Within PET-OMat-S (machine-learned potential), a sheet of CdH₂O₂ (ε_biax = -2% in plane) is found to have a lowest q = 0 optical phonon frequency ν_opt (minus sign if imaginary) of 206.6 cm^-1.
ScHgGe in F-43m was studied in PET-MAD-S 1.6 (machine-learned potential) (remark: without LO-TO splitting), where its maximum zone-center phonon frequency (no LO-TO splitting) equals 185 cm^-1.
Within DFT-PBEsol, HfWTa₂Si₄ (hafnium tungsten tantalum silicide) in No. 6 is found to have an E_form of -0.5 eV per atom.
Ba2MgS3 in P-6 was studied in DFT-PBE, where its average electron effective mass equals 0.53 mₑ.
Within DFT (LDA), a sheet of S₂Se₄V₃ is found to have a density of states within about 0.2 eV of the Fermi energy of 0.719 states/eV per atom, a DOS spin polarization near EF of -10.21 % and a largest single-site spin moment (m_max) of 0.474 Bohr magnetons.
Within PBE0, ordered Hf₀.₅Zr₀.₅O₂ in No. 121 is found to have a calculated band gap of 6.7 eV.
Within DFT-PBEsol, O₆Si₂Ti in No. 5 (remark: doubtful) is found to have an average electron effective mass of 5.67 mₑ.
When Se (α, blue, hexagonal, P3121) is measured, the density is 4.79 g/cm³ (293 K). Se in No. 12 was studied in PBE+D3(BJ), where its theoretical density equals 5.973 g cm⁻³, its mean NN distance equals 2.665 angstrom, its a equals 6.726 angstrom, its unit-cell edge length b equals 3.790 angstrom, its c-axis lattice parameter equals 5.169 angstrom and its conventional unit cell angle β equals 91.24 °.
ScGa2AlN4 in P3m1 (+2.4% biaxial strain in the (0001) plane) was studied in DFT-r2SCAN, where its hole conductivity effective mass (directional harmonic mean) equals 1.990 mₑ.
Within DFT-r2SCAN, LaInSb (lanthanum indium antimonide) in No. 109 (under an applied pressure of 1 GPa) is found to have an average volume per atom of 31 Å^3/atom.
Within DFT-r2SCAN, HfO₈Si₂Sn in No. 6 ((001) in-plane biaxial strain of +2%) is found to have a hole conductivity effective mass (directional harmonic mean) of 1.722 mₑ.
C₅Si₃Ti₂ in No. 160 was studied in PET-MAD-S 1.6 (machine-learned potential), where its lowest q = 0 optical phonon frequency ν_opt (minus sign if imaginary) equals 103.1 cm^-1.
Within DFT-PBEsol, BaCaTi₂O₆ (barium calcium titanium oxide) in No. 123 ([001] axis strained uniaxially by -2%) (remark: doubtful) is found to have a hole conductivity effective mass (directional harmonic mean) of 1.139 mₑ.
CaCd₂Mg₂Se₆Zn in No. 8 was studied in DFT-PBEsol, where its static dielectric constant equals 9.
Li₂TaNbO₆ (lithium tantalum niobium oxide) in No. 146 ([11̄00] axis strained uniaxially by +4.5%) was studied in DFT-PBEsol, where its average electron effective mass equals 0.84 mₑ.
As measured, BaTiO3 (P4mm) has an electron mass of 6.5 m_e (n-type). rhombohedral BaTiO3 in R3m (-0.8% biaxial strain in the (10-10) plane) was studied in SCAN, where its average electron effective mass equals 1.17 mₑ.